Computed values

compound & symmetry & functional & Re(ε) at 633 nm & imaginary permittivity ε″ at 633 nm \\
\hline
Y2In2Al & C2/m & r2SCAN meta-GGA & 3.0 & 18 \\
La$_{11}$Ni$_4$Ge$_6$ & C2/m & r2SCAN meta-GGA & 2.7 & 18 \\
RuCuZn$_2$ & Fm$\bar{3}$m & r2SCAN meta-GGA & -3.0 & 15 \\
CaMgPd5P2 & P4/mmm & r2SCAN meta-GGA & -12 & 25 \\
NbPtSi & Pnma & r2SCAN meta-GGA & 7.9 & 21 \\
SrAu$_4$Ge$_2$ & C2/m & r2SCAN meta-GGA & -2.1 & 23 \\
Ca$_2$Ir$_2$InGa$_3$ & Cm & r2SCAN meta-GGA & -7.3 & 15 \\
Zr$_2$V$_3$Ru & R$\bar{3}$m & r2SCAN meta-GGA & -9.1 & 35 \\